Computed values

- CoPt4Cu5 [P-1, #2]: DFT (r2SCAN) enthalpy of formation -0.14 eV per atom
- MgHf2In3 [P4/mmm, #123]: MS1 enthalpy of formation -0.21 eV per atom
- BaS6 [C2/c, #15]: DFT (PBEsol) enthalpy of formation -0.58 eV per atom
- antifluorite potassium polonide: r²SCAN+D4 (remark: doubtful: it includes the strain energy of another functional's geometry) enthalpy of formation -1.06 eV per atom
- TaW2ReSe8 [Pmm2, #25]: HSE06+D3(BJ) enthalpy of formation -0.61 eV per atom
- HfZr5Sn2Ge [Amm2, #38]: SevenNet-0 (machine-learned potential) enthalpy of formation -0.57 eV per atom
- Ag2Mn2TiSe6 [P-31m, #162]: DFT (r2SCAN) enthalpy of formation -0.70 eV per atom
- ordered Mg0.5Hg0.5Cu4P2 [C2/m, #12]: SOGGA (remark: doubtful: it includes the strain energy of another functional's geometry) enthalpy of formation -0.07 eV per atom